Simulation summary

| compound | symmetry | system | theory | remark | quadrupole coupling eQVzz/h of ¹¹⁵In [MHz] | net spin on the atom (in its Voronoi cell) [electrons] |
|---|---|---|---|---|---|---|
| bixbyite In<sub>2</sub>O<sub>3</sub> | - | indium-site magnesium next to oxygen-site nitrogen, charge +2, spin 1, on the In site with 6 O at a mean 2.19 Å, about C1 symmetry, nucleus: In with 5 O at 2.07 to 2.19 Å, 3.07 Å from the atom with the most spin | DD-PBE0 on HSE06 geometries | - | -118 | 0.001 |
| InGaZnO<sub>4</sub> | P2/m, no. 10 | oxygen-site nitrogen next to an indium-site vacancy, Ga and Zn ordered in rows, charge -1, spin 1/2, on the In site with 6 O at a mean 2.19 Å and the O site with 1 Ga and 3 In at a mean 2.15 Å, about C1 symmetry, nucleus: In with 5 O at 2.03 to 2.18 Å, 3.34 Å from the atom with the most spin | DD-PBE0 on HSE06 geometries | this charge is never the stable one | 374 | 0.004 |